Relaxed structures from a DFT study of the aqueous equilibrium [Sn(H3SiO4)(H2O)3]⁺ ⇌ [Sn(H3SiO4)(OH)(H2O)2] + H⁺; ligand, in any protonation state: silicate

They can include metastable forms and fragments. Learned potentials proposed many of the starting structures.

A dissolved species (8 H, 7 O, 1 Si and 1 Sn atoms, singlet), relaxed in B3LYP-D4 in a continuum of water:
17
pbc="F F F"
Sn 0.665 -1.334 -1.39
O -0.848 0.052 -0.844
Si -0.892 1.01 0.444
O 0.178 2.244 0.1
O -0.447 0.226 1.815
O -2.368 1.638 0.806
O 1.24 -1.473 0.652
O 2.143 0.833 -1.268
O -1.176 -2.919 -0.579
H 1.568 1.498 -0.822
H -1.584 -2.565 0.229
H 2.19 -1.317 0.77
H -2.753 2.279 0.191
H 0.247 -0.458 1.583
H 0.373 2.891 0.795
H 2.296 1.184 -2.159
H -0.831 -3.79 -0.322

A dissolved species (6 H, 6 O, 1 Si and 1 Sn atoms, singlet), relaxed in B3LYP-D4 in a continuum of water:
14
pbc="F F F"
Sn -1.901 0.497 -1.286
O -0.086 -0.535 -1.33
Si 1.286 -0.473 -0.495
O 2.502 -0.134 -1.558
O 1.73 -1.908 0.192
O 1.19 0.643 0.711
O -0.931 1.975 -0.148
O -2.299 -0.681 0.792
H -1.526 2.648 0.218
H 0.444 1.288 0.558
H -1.8 -0.303 1.538
H 1.212 -2.217 0.949
H 3.408 -0.12 -1.217
H -3.229 -0.677 1.077

A dissolved species (8 H, 7 O, 1 Si and 1 Sn atoms, singlet), relaxed in B3LYP-D4 in a continuum of water:
17
pbc="F F F"
Sn -1.237 0.068 -1.32
O -1.16 0.246 1.558
Si 0.385 -0.043 2.099
O 0.691 -1.573 1.65
O 1.372 1.077 1.439
O 0.533 -0.002 3.725
O -0.095 -1.644 -0.849
O 0.553 1.157 -1.063
O -0.376 -0.263 -3.63
H -1.022 -0.696 -4.214
H -0.611 -2.45 -1.011
H 0.43 -1.733 0.687
H 0.427 2.082 -1.327
H 0.655 0.853 4.163
H -0.175 0.583 -4.066
H 1.162 1.206 0.461
H -1.533 1.131 1.699

A dissolved species (6 H, 6 O, 1 Si and 1 Sn atoms, singlet), relaxed in B3LYP-D4 in a continuum of water:
14
pbc="F F F"
Sn 2.126 0.465 0.993
O -0.316 0.957 0.874
Si -1.215 0.138 -0.289
O -1.065 -1.453 0.023
O -2.783 0.568 -0.291
O -0.567 0.629 -1.691
O 1.991 0.671 -1.094
O 1.506 -1.52 0.676
H -0.665 0.99 1.782
H -0.12 -1.671 0.287
H -3.406 0.105 0.29
H 0.437 0.69 -1.634
H 2.414 1.493 -1.391
H 1.663 -2.062 1.466

A dissolved species with 12 outer waters (30 H, 18 O, 1 Si and 1 Sn atoms, singlet), relaxed in B3LYP-D4 in a continuum of water:
50
pbc="F F F"
Sn -1.379 1.1 -1.354
O 0.527 0.181 -1.295
Si 1.796 0.205 -0.29
O 3.225 0.478 -1.035
O 2.013 -1.259 0.426
O 1.534 1.354 0.87
O -0.529 2.652 -0.136
O -1.843 0.008 0.852
H -1.186 3.109 0.412
H 0.754 1.941 0.65
H -1.728 0.586 1.657
H 1.168 -1.716 0.691
H 3.417 1.417 -1.295
H -2.779 -0.303 0.868
O -1.162 -3.489 -1.22
H -2.034 -3.054 -1.367
H -0.557 -3.024 -1.847
O 3.657 3.057 -1.711
H 2.764 3.478 -1.648
H 4.193 3.497 -1.034
O 0.531 -2.027 -2.845
H 0.169 -1.798 -3.714
H 0.527 -1.177 -2.329
O -0.37 -2.299 1.091
H -0.653 -2.82 0.293
H -0.914 -1.476 1.05
O -0.163 2.359 -3.363
H -0.824 2.819 -3.904
H 0.342 3.076 -2.907
O -4.388 -1.003 0.742
H -4.625 -1.636 1.438
H -5.133 -0.382 0.698
O 0.8 -2.18 3.579
H 0.191 -2.463 4.277
H 0.33 -2.367 2.735
O -1.461 1.505 3.054
H -0.557 1.183 3.316
H -2.046 1.242 3.78
O 1.056 0.603 3.482
H 0.99 -0.38 3.521
H 1.316 0.812 2.554
O -3.568 -2.153 -1.673
H -3.89 -1.743 -0.839
H -3.327 -1.403 -2.237
O 1.121 4.048 -1.644
H 0.491 3.634 -0.981
H 0.954 5.002 -1.629
O 4.026 -3.027 -0.197
H 3.922 -3.766 0.42
H 3.301 -2.402 0.039

A dissolved species with 12 outer waters (32 H, 19 O, 1 Si and 1 Sn atoms, singlet), relaxed in B3LYP-D4 in a continuum of water:
53
pbc="F F F"
Sn 0.098 -1.61 -1.646
O -1.027 0.076 -0.995
Si -1.43 0.685 0.446
O -0.775 2.17 0.716
O -0.862 -0.303 1.641
O -3.057 0.875 0.592
O 0.373 -2.198 0.386
O 2.05 -0.136 -1.332
O -2.284 -2.857 -1.148
H 1.972 0.506 -0.571
H -2.052 -3.48 -0.415
H 1.301 -2.235 0.709
H -3.593 0.04 0.486
H -0.353 -1.088 1.243
H -0.938 2.888 0.044
H 2.134 0.453 -2.124
H -2.528 -3.415 -1.902
O 1.794 0.087 2.816
H 2.207 -0.725 2.441
H 0.846 0.002 2.593
O -4.238 -1.532 0.415
H -3.675 -1.985 -0.251
H -3.852 -1.832 1.273
O -1.343 -4.044 1.11
H -0.571 -3.436 0.902
H -0.977 -4.932 1.229
O 3.057 3.436 -1.231
H 2.779 2.865 -0.477
H 4.018 3.523 -1.143
O -2.732 -2.189 2.674
H -2.12 -1.451 2.465
H -2.286 -2.964 2.266
O 2.92 -2.136 1.565
H 3.554 -1.948 0.827
H 3.272 -2.905 2.036
O -0.631 1.946 -2.973
H 0.337 1.912 -3.137
H -0.792 1.251 -2.288
O 2.156 1.818 -3.219
H 2.564 2.475 -2.597
H 2.701 1.823 -4.021
O -1.121 3.971 -1.238
H -0.908 3.327 -1.966
H -0.393 4.611 -1.241
O 4.371 -1.41 -0.619
H 4.554 -2.142 -1.228
H 3.574 -0.958 -0.991
O -4.237 3.116 1.676
H -3.845 2.292 1.304
H -5.017 2.817 2.165
O 1.941 1.727 0.618
H 2.069 1.219 1.456
H 0.994 2 0.657
